{"formula": "ordered Hf0.5Zr0.5O2", "sg": "Cmmm", "case": "La incorporated on the Zr sublattice", "xc": "DD-RSH-CAM", "displacement of La from the lattice site in charge state +1 [Å]": 0.39}